Simulation summary

According to r2SCAN+rVV10, P4/mbm Nb3B2(100) on Fm-3m TiN(100) has a work of separation of 2.54 J/m^2, a minimum interfacial distance of 2.19 angstrom and a work function difference (film minus the substrate) of 0.70 eV. According to r2SCAN+rVV10, Pm-3n W(100) on P63/mmc Ti2AlN(0001) has a work of separation of 5.62 J/m^2, a minimum interfacial distance of 2.70 angstrom and a work function difference (film minus the substrate) of 0.23 eV. At the r2SCAN+rVV10 level, P63/mmc AuSn(0001) on P63/mmc BN(0001) (remark: this method failed a lab check: work of separation) shows a work of separation of 0.44 J/m^2. At the r2SCAN+rVV10 with HSE06 band edges level, 1T-TaSe₂/1L PtTe₂ (remark: this method failed a lab check: a barrier's change between two contacts, against spectra) shows an n-type SBH of 0.754 eV and a p-type SBH of -0.103 eV.